We ran GGA-PBEsol on ordered NiGe$_{0.625}$Si$_{0.375}$ in Pm (remark: doubtful: it includes the strain energy of another functional's geometry) and found that its formation energy is -0.44 eV per atom.